{"formula": "tetragonal ordered Mg₀.₅Cd₀.₅Te", "sg": "P4̄m2, #115", "xc": "DFT (LDA)", "remark": "doubtful: it includes the strain energy of another functional's geometry", "energy of mixing from CdTe and MgTe in the F-43m structure [meV/atom]": 2.867}